DFT results

Compound & Symmetry & Method & E$_{nonpolar}$ − E$_{polar}$ [meV atom⁻¹] & Polarization switching barrier [meV atom⁻¹] \\
\hline
GdNa$_{2}$KBr$_{6}$ & R3 & r2SCAN+rVV10, an upper bound & 78.0 & 98.7 \\
GaY$_{3}$O$_{6}$ & Cmc2$_{1}$ & r2SCAN+rVV10, an upper bound & 216.9 & 216.9 \\
CdBeSe2 & I-42d & r2SCAN, an upper bound & 0.0 & 0.0 \\
chalcopyrite ZnSiAs2 & I-42d & r2SCAN+rVV10, an upper bound & 0.0 & 0.0 \\
Al$_{4}$Gd$_{4}$O$_{11}$ & Pm & r2SCAN+rVV10, an upper bound & 34.8 & 34.8 \\
Mn$_{9}$Zn$_{3}$O$_{16}$ & P-4m2 & r2SCAN+rVV10, an upper bound & 0.0 & 0.0 \\
ordered Mg$_{0.2}$Zn$_{0.8}$Se & P3m1 & r2SCAN, an upper bound & 139.4 & 194.9 \\
MoMgYNaO$_{6}$ & P2$_{1}$ & r2SCAN, an upper bound & 32.4 & 32.4 \\
GdTlK$_{2}$I$_{6}$ & R3 & r2SCAN+rVV10, an upper bound & 37.8 & 67.8 \\